Relaxed structures from a DFT study of an O vacancy near the interface of SiO2 on the polar faces of GaN

They can include metastable forms and reference structures, such as a clean host or a free molecule. Learned potentials proposed many of the starting structures, and made any amorphous part.

A reaction's end (Ga79H8N75O72Si33), relaxed in r2SCAN:
267
Lattice="11.4786 0 0 -0.4415 11.4701 0 0.483 -0.349 25.1699" pbc="T T T"
N 2.308 8.862 0.432
N 8.469 7.214 0.495
N 4.593 11.135 0.6
N 9.385 4.197 0.699
N 6.253 4.897 0.74
N 3.228 5.75 0.715
N 0.123 6.496 0.716
N 5.419 8.028 0.68
N 1.89 0.479 0.84
N 1.013 3.483 0.848
N 10.713 9.579 0.822
N 7.721 10.373 0.84
N 10.315 1.205 0.906
N 7.199 1.941 0.895
N 4.114 2.738 0.965
Ga 4.077 9.364 1.212
Ga 8.018 5.45 1.263
Ga 1.885 7.079 1.266
Ga 10.257 7.75 1.252
Ga 7.206 8.561 1.315
Ga 1.034 10.104 1.311
Ga 6.757 0.128 1.386
Ga 3.718 0.899 1.353
Ga 8.978 2.447 1.439
Ga 2.766 4.012 1.435
Ga 11.126 4.755 1.363
Ga 5.003 6.22 1.369
Ga 0.566 1.718 1.5
Ga 5.883 3.203 1.522
Ga 9.456 10.903 1.492
N 1.9 7.057 3.25
N 10.253 7.785 3.243
N 4.093 9.328 3.217
N 6.752 0.129 3.345
N 3.678 0.899 3.333
N 11.148 4.733 3.321
N 8.061 5.505 3.254
N 4.988 6.266 3.311
N 7.192 8.545 3.273
N 1.023 10.08 3.277
N 0.584 1.686 3.421
N 8.953 2.446 3.39
N 5.869 3.2 3.437
N 2.767 3.988 3.369
N 9.419 10.854 3.416
Ga 3.217 5.781 3.949
Ga 0.121 6.532 3.906
Ga 8.508 7.27 3.935
Ga 5.416 8.06 3.92
Ga 2.35 8.826 3.93
Ga 10.745 9.549 3.947
Ga 1.912 0.384 3.969
Ga 10.29 1.177 4.027
Ga 7.191 1.908 4.01
Ga 4.084 2.688 4.003
Ga 1.001 3.482 3.999
Ga 9.376 4.249 3.964
Ga 6.317 5.007 3.979
Ga 7.637 10.323 3.97
Ga 4.544 11.087 3.962
N 1.895 0.38 5.924
N 7.176 1.914 5.947
N 0.999 3.461 5.932
N 9.373 4.245 5.915
N 6.305 5.004 5.928
N 3.229 5.766 5.896
N 0.129 6.524 5.881
N 8.507 7.279 5.9
N 5.426 8.053 5.896
N 2.351 8.831 5.895
N 10.75 9.559 5.904
N 7.637 10.324 5.928
N 4.545 11.089 5.928
N 10.289 1.163 5.975
N 4.077 2.693 5.954
Ga 8.941 2.451 6.541
Ga 11.15 4.732 6.532
Ga 1.908 7.042 6.511
Ga 10.272 7.792 6.541
Ga 6.756 0.127 6.572
Ga 3.651 0.891 6.562
Ga 0.597 1.671 6.574
Ga 5.859 3.215 6.555
Ga 2.752 3.995 6.558
Ga 8.056 5.51 6.591
Ga 4.985 6.274 6.572
Ga 7.189 8.548 6.572
Ga 4.111 9.31 6.58
Ga 1.017 10.08 6.585
Ga 9.416 10.818 6.553
N 1.932 7.044 8.442
N 6.765 0.128 8.531
N 3.641 0.891 8.517
N 0.611 1.658 8.535
N 8.923 2.444 8.469
N 5.846 3.217 8.501
N 2.72 4.004 8.5
N 11.144 4.708 8.477
N 4.99 6.267 8.536
N 10.264 7.794 8.497
N 7.198 8.551 8.539
N 9.437 10.802 8.506
N 8.036 5.502 8.555
N 4.123 9.306 8.558
N 1.018 10.083 8.567
Ga 10.271 1.165 9.027
Ga 0.161 6.515 9.004
Ga 7.165 1.938 9.135
Ga 4.051 2.719 9.066
Ga 9.375 4.212 9.129
Ga 4.546 11.122 9.136
Ga 1.909 0.383 9.249
Ga 0.979 3.452 9.19
Ga 6.266 4.974 9.231
Ga 3.216 5.766 9.181
Ga 8.512 7.278 9.202
Ga 5.461 8.021 9.211
Ga 2.333 8.79 9.171
Ga 10.75 9.536 9.225
Ga 7.675 10.332 9.178
N 10.236 1.173 10.905
N 3.987 2.747 10.949
N 0.226 6.514 10.869
N 7.125 1.943 11.085
N 9.359 4.194 11.067
N 3.23 5.756 11.106
N 2.37 8.794 11.134
N 7.74 10.356 11.128
N 4.534 11.14 11.119
N 0.902 3.422 11.214
N 6.219 4.939 11.236
N 8.508 7.261 11.181
N 5.488 8.041 11.233
N 1.929 0.385 11.326
N 10.794 9.476 11.272
Ga 4.133 9.329 11.502
Ga 11.106 4.834 11.603
Ga 6.799 0.148 11.713
Ga 0.436 1.565 11.716
Ga 8.921 2.407 11.671
Ga 5.72 3.109 11.723
Ga 10.349 7.585 11.679
Ga 9.537 10.896 11.695
Ga 3.749 1.039 11.753
Ga 2.721 3.988 11.796
Ga 8.015 5.436 11.758
Ga 1.893 6.981 11.8
Ga 4.927 6.25 11.947
Ga 7.272 8.607 11.901
Ga 1.09 10.013 11.997
O 10.617 6.037 13.05
O 10.943 0.312 13.206
O 4.877 2.033 13.209
H 2.738 3.909 13.319
H 1.663 6.878 13.303
O 8.92 1.981 13.436
O 6.623 -0.184 13.452
O 8.166 5.268 13.547
O 7.396 8.928 13.699
O 4.88 6.306 13.775
O 1.391 9.702 13.767
Si 9.581 5.575 14.228
Si 9.805 0.922 14.265
Si 7.054 10.345 14.422
Si 4.958 2.404 14.815
O 3.25 8.05 14.797
O 8.476 11.119 14.768
O 6.067 3.605 14.883
O 10.139 4.261 14.96
Si 2.367 9.395 15.008
O 3.464 10.609 15.044
Si 3.99 6.638 15.081
O 9.568 6.851 15.225
O 2.859 5.467 15.27
O 3.517 2.896 15.354
O 10.567 1.685 15.471
O 0.993 3.489 15.636
O 5.418 1.166 15.732
O 6.07 10.217 15.722
Si 10.904 3.212 15.917
Si 2.497 4.024 15.909
O 7.364 5.825 16.028
Si 4.703 11.056 15.998
H 0.644 6.443 16.14
Si 6.782 4.294 16.167
Si 8.501 6.943 16.42
O 1.61 9.229 16.434
O 4.807 6.769 16.515
O 7.926 3.293 16.705
H 0.301 6.189 16.746
O 8.17 8.516 16.682
O 10.601 9.599 16.951
O 5.629 4.426 17.307
O 10.386 3.384 17.46
O 2.59 4.168 17.494
Si 9.079 9.58 17.525
O 4.219 10.814 17.518
Si 0.581 9.307 17.683
O 8.246 10.966 17.677
Si 5.286 5.929 17.844
O 9.141 6.466 17.834
Si 8.858 3.218 18.038
O 0.975 10.64 18.578
O 6.626 6.426 18.667
O 8.639 1.826 18.804
Si 2.717 4.945 18.889
O 4.075 5.842 18.903
Si 4.92 -0.12 19.021
Si 8.077 0.323 18.956
Si 8.163 5.98 19.045
O 6.482 0.287 19.068
O 8.39 4.372 19.087
O 1.464 5.965 19.091
O 9.368 9.158 19.07
O 4.067 1.247 19.262
Si 0.972 7.496 19.429
O 2.849 3.722 19.936
Si 1.235 -0.144 20.05
O 4.077 10.133 20.038
O 2.264 8.191 20.138
O 1.664 1.415 20.158
Si 3.127 2.157 20.241
O 8.177 11.111 20.332
O 8.623 6.65 20.432
Si 9.447 10.125 20.383
O 11.228 7.28 20.53
O 10.731 11.101 20.469
Si 2.9 9.451 20.936
O 1.741 10.568 21.116
Si 9.788 7.417 21.264
O 9.471 8.991 21.518
O 3.925 2.224 21.648
O 5.332 0.063 22.328
O 3.252 8.918 22.438
Si 4.813 1.509 22.784
O 9.685 6.776 22.785
O 5.732 8.98 23.407
O 6.043 2.26 23.543
O 4.93 4.493 23.495
O 11.069 4.604 23.539
O 1.131 7.657 23.5
O 9.78 2.241 23.613
O 8.375 4.438 23.63
O 2.336 5.053 23.558
O 6.984 6.578 23.634
O 1.116 1.189 23.718
O 7.792 -0.238 23.791
O 4.284 6.927 23.799
O 8.327 8.64 23.835
Si 2.308 8.704 23.763
Ga 5.6 10.726 23.769
O 9.915 10.662 23.823
O 3.69 1.074 23.94
Ga 0.772 5.909 23.926
Si 8.548 7.053 23.914
O 1.674 10.207 23.866
Si 9.8 3.78 24.044
Ga 6.611 4.019 23.957
Ga 10.854 0.903 24.103
Si 3.785 5.398 24.087
Si 5.748 7.574 24.078
Si 2.317 0.291 24.247
Si 8.448 10.177 24.238
H 7.657 1.559 25.038
H 1.506 3.081 24.994
H 11.139 9.349 24.975
H 4.672 2.409 25.119

A reaction's end (Ga79H8N75O72Si33), relaxed in r2SCAN:
267
Lattice="11.4786 0 0 -0.4415 11.4701 0 0.483 -0.349 25.1699" pbc="T T T"
N 2.246 8.835 0.403
N 8.382 7.215 0.515
N 4.534 11.1 0.612
N 9.309 4.175 0.695
N 6.186 4.866 0.744
N 3.154 5.712 0.716
N 0.045 6.467 0.699
N 5.343 7.991 0.693
N 1.83 0.441 0.805
N 0.942 3.452 0.838
N 10.651 9.554 0.802
N 7.656 10.329 0.815
N 10.248 1.174 0.895
N 7.135 1.909 0.897
N 4.046 2.709 0.97
Ga 1.809 7.049 1.243
Ga 10.189 7.727 1.242
Ga 4.003 9.33 1.212
Ga 3.652 0.87 1.347
Ga 7.947 5.427 1.267
Ga 7.123 8.539 1.341
Ga 0.972 10.072 1.292
Ga 6.704 0.098 1.386
Ga 8.913 2.42 1.431
Ga 2.692 3.978 1.438
Ga 11.054 4.726 1.351
Ga 4.928 6.18 1.372
Ga 0.503 1.681 1.48
Ga 5.818 3.17 1.527
Ga 9.387 10.873 1.477
N 1.824 7.03 3.232
N 10.175 7.763 3.23
N 4.019 9.302 3.211
N 6.687 0.107 3.343
N 3.605 0.877 3.322
N 11.073 4.707 3.312
N 7.986 5.483 3.257
N 4.915 6.238 3.309
N 7.115 8.525 3.284
N 0.949 10.058 3.258
N 0.513 1.66 3.403
N 8.881 2.423 3.383
N 5.801 3.177 3.44
N 2.693 3.96 3.367
N 9.341 10.83 3.402
Ga 3.143 5.755 3.941
Ga 0.044 6.509 3.889
Ga 8.435 7.248 3.937
Ga 5.338 8.03 3.919
Ga 2.272 8.8 3.913
Ga 10.667 9.527 3.93
Ga 4.473 11.066 3.947
Ga 1.839 0.363 3.958
Ga 10.216 1.154 4.013
Ga 7.124 1.888 4.016
Ga 4.014 2.665 3.999
Ga 0.926 3.456 3.991
Ga 9.301 4.224 3.964
Ga 6.242 4.984 3.987
Ga 7.564 10.301 3.981
N 1.819 0.37 5.913
N 4.01 2.677 5.947
N 0.923 3.443 5.924
N 9.291 4.22 5.918
N 6.225 4.99 5.934
N 3.159 5.742 5.885
N 0.041 6.508 5.861
N 8.427 7.259 5.902
N 5.347 8.027 5.885
N 2.27 8.808 5.874
N 10.662 9.54 5.883
N 7.557 10.303 5.938
N 4.472 11.077 5.905
N 10.208 1.141 5.959
N 7.105 1.903 5.955
Ga 3.583 0.878 6.548
Ga 11.071 4.716 6.519
Ga 1.827 7.009 6.479
Ga 10.191 7.778 6.535
Ga 4.039 9.296 6.545
Ga 0.93 10.063 6.546
Ga 9.34 10.804 6.549
Ga 6.674 0.117 6.57
Ga 0.506 1.655 6.566
Ga 8.874 2.425 6.559
Ga 5.785 3.204 6.566
Ga 2.682 3.974 6.553
Ga 7.975 5.49 6.596
Ga 4.905 6.259 6.59
Ga 7.101 8.52 6.577
N 1.845 7 8.399
N 6.676 0.129 8.526
N 3.578 0.888 8.498
N 0.504 1.65 8.523
N 8.867 2.415 8.497
N 5.774 3.221 8.517
N 2.658 3.984 8.494
N 11.063 4.702 8.456
N 10.175 7.788 8.501
N 7.094 8.519 8.543
N 4.047 9.303 8.5
N 0.919 10.072 8.515
N 9.352 10.786 8.506
N 7.952 5.488 8.559
N 4.907 6.264 8.564
Ga 0.077 6.504 8.989
Ga 10.194 1.123 9.099
Ga 7.093 1.942 9.144
Ga 3.986 2.71 9.083
Ga 9.3 4.206 9.122
Ga 2.26 8.765 9.054
Ga 7.576 10.309 9.132
Ga 4.46 11.09 9.132
Ga 1.827 0.381 9.168
Ga 0.906 3.449 9.161
Ga 3.131 5.749 9.187
Ga 8.423 7.26 9.21
Ga 10.666 9.531 9.209
Ga 6.187 4.976 9.272
Ga 5.337 8.038 9.253
N 0.126 6.505 10.854
N 2.256 8.746 10.938
N 10.177 1.084 11.012
N 3.936 2.743 10.984
N 9.288 4.198 11.049
N 7.071 1.964 11.094
N 0.851 3.437 11.146
N 3.137 5.746 11.126
N 7.607 10.319 11.056
N 4.451 11.119 11.115
N 1.867 0.391 11.169
N 8.425 7.25 11.199
N 6.143 4.957 11.302
N 5.323 8.089 11.279
N 10.716 9.49 11.376
Ga 6.701 0.149 11.627
Ga 3.649 1.003 11.649
Ga 11.04 4.809 11.585
Ga 0.438 1.616 11.718
Ga 8.876 2.412 11.668
Ga 1.795 7.009 11.736
Ga 10.271 7.567 11.697
Ga 3.892 9.364 11.704
Ga 5.658 3.11 11.807
Ga 2.64 3.979 11.813
Ga 7.961 5.421 11.816
Ga 1.108 10.04 11.775
Ga 9.338 10.819 11.751
Ga 7.14 8.59 11.854
Ga 4.823 6.287 11.972
O 10.646 5.963 13.076
O 2.527 9.912 13.199
O 4.88 2.173 13.327
H 2.603 3.874 13.342
H 1.604 7.146 13.255
O 6.827 0.052 13.402
O 11.596 1.005 13.416
O 9.195 2.278 13.443
O 8.207 5.272 13.605
O 7.451 9.035 13.613
O 4.724 6.543 13.793
O 8.953 11.162 13.925
Si 10.166 1.21 14.144
Si 7.365 10.539 14.19
Si 9.63 5.554 14.29
Si 2.824 9.648 14.806
Si 5.004 2.506 14.93
O 6.13 3.698 14.987
O 4.225 10.407 15.004
O 3.029 8.09 15.143
O 10.167 4.322 15.169
Si 3.905 6.712 15.174
O 9.673 6.875 15.243
O 2.824 5.494 15.297
O 3.59 2.995 15.574
O 10.45 1.715 15.655
O 1.62 10.277 15.686
O 6.769 10.648 15.697
O 5.507 1.26 15.838
O 1.005 3.454 15.814
Si 2.484 4.093 16.042
Si 5.242 11.131 16.029
Si 10.903 3.226 16.099
O 7.484 5.866 16.103
Si 6.873 4.344 16.27
O 4.849 6.814 16.535
Si 8.655 6.967 16.483
O 10.619 10.096 16.605
O 8.403 8.558 16.735
O 7.955 3.295 16.852
Si 0.725 9.956 17.014
O 5.719 4.517 17.399
H 1.008 8.582 17.421
Si 9.294 9.709 17.473
O 4.815 10.637 17.508
O 2.462 4.478 17.597
O 10.401 3.361 17.652
O 8.389 11.004 17.806
Si 5.394 6.037 17.877
O 9.262 6.44 17.89
Si 8.864 3.203 18.204
O 1.121 10.969 18.232
H 0.566 6.843 18.548
O 6.743 6.547 18.681
O 9.869 9.212 18.917
O 8.623 1.822 19.008
Si 3.079 4.775 19.043
O 4.207 5.942 18.961
Si 8.249 6.02 19.095
Si 4.804 10.968 19.099
Si 8.287 0.245 19.169
O 8.399 4.405 19.207
O 4.315 0.792 19.329
O 6.738 -0.026 19.448
O 3.722 3.389 19.497
Si 1.509 -0.081 19.809
Si 1.135 6.743 19.891
O 4.282 9.654 19.932
O 1.952 1.464 20.029
O 1.936 5.336 20.038
Si 3.512 1.94 20.128
O 2.158 7.984 20.112
Si 9.873 10.048 20.324
O 8.561 10.98 20.429
O 11.063 11.127 20.369
O 8.726 6.719 20.465
Si 2.968 9.206 20.811
O 2.018 10.506 20.762
O 11.386 6.694 20.965
Si 9.94 7.263 21.393
O 9.967 8.882 21.43
O 4.081 2.167 21.612
O 5.277 -0.032 22.366
O 3.188 8.772 22.367
Si 4.834 1.439 22.817
O 9.644 6.716 22.905
O 5.647 8.925 23.424
O 4.852 4.392 23.526
O 11.018 4.536 23.538
O 1.052 7.642 23.514
O 6.053 2.181 23.593
O 9.709 2.198 23.617
O 8.305 4.384 23.616
O 2.265 5.023 23.553
O 1.062 1.155 23.7
O 6.925 6.545 23.659
O 8.276 8.635 23.728
Si 2.258 8.668 23.715
O 7.73 -0.264 23.789
O 4.235 6.85 23.791
O 1.703 10.204 23.758
O 9.862 10.634 23.805
Ga 5.551 10.661 23.813
O 3.638 1.094 23.923
Ga 0.692 5.877 23.898
Si 9.729 3.74 24.039
Ga 6.555 3.963 23.971
Si 8.467 7.057 23.952
Ga 10.802 0.874 24.092
Si 3.717 5.332 24.091
Si 5.675 7.522 24.095
Si 2.281 0.275 24.213
Si 8.392 10.153 24.213
H 7.582 1.531 25.04
H 1.439 3.06 24.984
H 11.071 9.317 24.955
H 4.594 2.389 25.124

A reaction's end (Ga79H8N75O72Si33), relaxed in HSE06:
267
Lattice="11.4786 0 0 -0.4415 11.4701 0 0.483 -0.349 25.1699" pbc="T T T"
N 2.315 8.864 0.444
N 8.473 7.219 0.499
N 4.597 11.137 0.614
N 9.39 4.201 0.708
N 6.256 4.898 0.747
N 3.233 5.751 0.722
N 0.13 6.497 0.727
N 5.423 8.029 0.692
N 10.718 9.582 0.83
N 1.896 0.479 0.851
N 10.318 1.208 0.916
N 7.203 1.942 0.906
N 1.017 3.484 0.858
N 7.724 10.372 0.854
N 4.118 2.737 0.972
Ga 4.082 9.366 1.221
Ga 8.021 5.453 1.263
Ga 1.891 7.08 1.272
Ga 10.263 7.752 1.257
Ga 7.211 8.561 1.321
Ga 1.039 10.105 1.317
Ga 6.761 0.13 1.395
Ga 3.722 0.9 1.364
Ga 8.982 2.45 1.445
Ga 2.772 4.012 1.44
Ga 11.131 4.756 1.37
Ga 5.007 6.221 1.374
Ga 0.57 1.718 1.504
Ga 5.885 3.204 1.528
Ga 9.461 10.906 1.497
N 10.256 7.787 3.246
N 4.096 9.329 3.223
N 3.681 0.9 3.341
N 11.152 4.735 3.326
N 8.064 5.508 3.255
N 4.991 6.268 3.315
N 1.904 7.058 3.254
N 7.196 8.546 3.277
N 1.027 10.081 3.281
N 6.755 0.131 3.352
N 0.588 1.687 3.424
N 8.956 2.449 3.395
N 5.872 3.202 3.441
N 2.771 3.989 3.373
N 9.423 10.856 3.42
Ga 0.125 6.534 3.907
Ga 8.512 7.272 3.936
Ga 5.419 8.061 3.922
Ga 2.353 8.827 3.933
Ga 10.748 9.551 3.948
Ga 1.914 0.385 3.97
Ga 10.293 1.179 4.028
Ga 7.194 1.91 4.012
Ga 4.087 2.69 4.005
Ga 1.004 3.483 4
Ga 9.379 4.252 3.964
Ga 6.32 5.009 3.979
Ga 3.22 5.782 3.95
Ga 7.641 10.324 3.971
Ga 4.547 11.088 3.965
N 1.897 0.381 5.923
N 7.178 1.917 5.947
N 1.001 3.463 5.931
N 9.374 4.247 5.915
N 6.308 5.006 5.926
N 3.231 5.767 5.896
N 0.131 6.526 5.88
N 8.509 7.28 5.9
N 5.428 8.055 5.896
N 2.353 8.832 5.896
N 10.752 9.559 5.902
N 7.64 10.325 5.927
N 4.548 11.09 5.93
N 10.291 1.164 5.974
N 4.08 2.694 5.954
Ga 8.943 2.453 6.536
Ga 11.152 4.734 6.529
Ga 1.91 7.043 6.509
Ga 10.274 7.794 6.538
Ga 9.419 10.819 6.548
Ga 6.759 0.129 6.567
Ga 3.653 0.893 6.558
Ga 0.599 1.672 6.57
Ga 5.861 3.218 6.551
Ga 2.754 3.997 6.555
Ga 8.057 5.512 6.588
Ga 4.987 6.275 6.568
Ga 7.191 8.549 6.568
Ga 4.113 9.311 6.578
Ga 1.019 10.081 6.58
N 1.931 7.045 8.439
N 6.767 0.13 8.523
N 3.642 0.893 8.511
N 0.613 1.659 8.529
N 8.925 2.446 8.464
N 5.847 3.22 8.497
N 2.721 4.006 8.495
N 11.145 4.71 8.471
N 4.991 6.268 8.531
N 10.265 7.795 8.493
N 7.199 8.552 8.533
N 9.438 10.803 8.5
N 8.037 5.504 8.55
N 4.124 9.307 8.556
N 1.018 10.085 8.559
Ga 10.272 1.166 9.015
Ga 0.16 6.515 8.999
Ga 7.166 1.94 9.125
Ga 4.052 2.721 9.056
Ga 9.375 4.214 9.12
Ga 4.548 11.126 9.125
Ga 1.91 0.383 9.24
Ga 0.979 3.454 9.181
Ga 6.267 4.977 9.226
Ga 3.217 5.768 9.173
Ga 8.513 7.279 9.195
Ga 5.464 8.02 9.203
Ga 2.331 8.792 9.162
Ga 10.752 9.537 9.218
Ga 7.676 10.334 9.167
N 10.238 1.175 10.893
N 3.987 2.748 10.938
N 0.221 6.514 10.863
N 7.125 1.945 11.073
N 9.358 4.196 11.057
N 3.23 5.758 11.097
N 2.369 8.798 11.122
N 7.742 10.361 11.116
N 4.534 11.142 11.106
N 0.898 3.423 11.202
N 6.219 4.942 11.231
N 8.506 7.263 11.173
N 5.486 8.043 11.221
N 1.93 0.387 11.315
N 10.794 9.477 11.262
Ga 4.132 9.331 11.473
Ga 11.102 4.836 11.593
Ga 6.799 0.151 11.696
Ga 3.749 1.041 11.735
Ga 0.438 1.567 11.694
Ga 8.921 2.407 11.654
Ga 5.719 3.11 11.71
Ga 10.346 7.587 11.666
Ga 9.539 10.898 11.68
Ga 2.718 3.989 11.78
Ga 8.017 5.438 11.751
Ga 1.893 6.985 11.782
Ga 4.924 6.252 11.94
Ga 7.27 8.614 11.887
Ga 1.09 10.014 11.989
O 10.609 6.038 13.042
O 10.936 0.312 13.187
O 4.87 2.047 13.199
H 2.727 3.904 13.307
H 1.658 6.888 13.291
O 6.621 -0.173 13.435
O 8.931 1.985 13.416
O 8.171 5.267 13.538
O 7.388 8.946 13.68
O 4.853 6.316 13.767
O 1.4 9.701 13.758
Si 9.804 0.923 14.246
Si 9.581 5.571 14.224
Si 7.048 10.359 14.403
O 8.469 11.129 14.749
Si 4.945 2.402 14.806
O 3.226 8.036 14.82
O 6.057 3.596 14.895
O 10.144 4.26 14.956
Si 2.354 9.386 15.012
Si 3.973 6.628 15.082
O 3.455 10.59 15.061
O 9.558 6.837 15.23
O 3.505 2.894 15.344
O 2.845 5.456 15.265
O 10.569 1.683 15.451
O 0.985 3.481 15.646
O 5.392 1.159 15.717
O 6.067 10.227 15.703
Si 10.897 3.205 15.912
Si 2.488 4.018 15.909
O 7.356 5.809 16.032
Si 4.698 11.051 15.996
Si 6.773 4.281 16.177
H 0.638 6.471 16.158
Si 8.492 6.924 16.425
O 1.582 9.226 16.428
O 4.797 6.743 16.514
O 7.916 3.283 16.713
O 8.164 8.494 16.696
H 0.293 6.215 16.764
O 10.585 9.585 16.96
O 5.626 4.412 17.318
O 10.373 3.363 17.452
O 2.59 4.166 17.491
Si 9.067 9.563 17.535
O 4.238 10.813 17.522
Si 0.566 9.296 17.684
O 8.231 10.944 17.689
Si 5.28 5.913 17.846
O 9.129 6.442 17.836
Si 8.852 3.203 18.04
O 0.958 10.627 18.578
O 6.619 6.407 18.67
O 8.632 1.81 18.802
Si 2.713 4.934 18.889
O 4.071 5.828 18.905
Si 4.922 -0.13 19.029
Si 8.074 0.309 18.965
Si 8.155 5.96 19.048
O 6.483 0.273 19.093
O 8.39 4.354 19.093
O 1.463 5.955 19.093
O 9.366 9.15 19.078
O 4.071 1.236 19.268
Si 0.966 7.484 19.43
O 2.842 3.706 19.928
Si 1.231 -0.158 20.047
O 4.068 10.123 20.039
O 2.258 8.179 20.136
O 1.669 1.398 20.157
Si 3.127 2.144 20.24
O 8.182 11.105 20.338
O 8.619 6.637 20.429
Si 9.448 10.117 20.385
O 11.22 7.268 20.526
O 10.729 11.093 20.472
Si 2.893 9.436 20.934
O 1.732 10.548 21.108
Si 9.781 7.408 21.259
O 9.47 8.982 21.516
O 3.922 2.218 21.647
O 5.337 0.074 22.349
O 3.247 8.907 22.435
Si 4.809 1.516 22.79
O 9.669 6.779 22.782
O 5.725 8.986 23.429
O 6.027 2.278 23.549
O 4.946 4.526 23.494
O 1.144 7.657 23.523
O 9.797 2.254 23.622
O 8.379 4.441 23.647
O 11.067 4.621 23.552
O 2.348 5.057 23.57
O 6.984 6.587 23.646
O 1.12 1.179 23.74
O 7.793 -0.235 23.818
O 4.28 6.943 23.821
O 8.323 8.646 23.845
Si 2.322 8.7 23.773
Ga 5.603 10.732 23.784
O 9.91 10.666 23.846
O 3.689 1.082 23.947
Ga 0.786 5.91 23.938
Si 8.546 7.06 23.919
O 1.702 10.208 23.878
Ga 6.614 4.027 23.962
Ga 10.856 0.906 24.112
Si 9.805 3.789 24.055
Si 3.793 5.409 24.096
Si 5.75 7.58 24.093
Si 2.325 0.29 24.261
Si 8.447 10.179 24.257
H 1.51 3.08 25.006
H 11.144 9.353 24.986
H 7.661 1.557 25.052
H 4.677 2.399 25.128
